First-principles data

We ran GGA-PBEsol on the Zn solute atom at the (100) surface of Cu (Fm-3m) (unreconstructed, with the step along [011], on the vicinal (9 -1 1) surface with terraces 11.4 Å wide, one Zn per 7.6 Å of step, with Zn as an adatom on the terrace) and found that its height above the unrelaxed terrace is 1.65 Å and its shortest Zn-Cu distance is 2.45 Å.